DFT results

Ir3Ti (L12, Ti richness 0.2) by PBE surface energies in the Wulff construction → surface share of the most exposed facets 56.2 %